Simulation summary

With r²SCAN, we obtain for Co2Rh5Pt5 in C2/m, #12 a states at the Fermi level per eV per atom of its element (Co 3d) of 0.98, a states at the Fermi level per eV per atom of its element (Rh 4d) of 1.32 and a states at the Fermi level per eV per atom of its element (Pt 5d) of 0.74.